Simulation summary

Crystal & Symmetry & Method & Net moment [μB per atom] \\
\hline
tetragonal La$_2$CoNi$_3$P$_4$ & P$\bar{4}$m2 & r2SCAN & 0.2 \\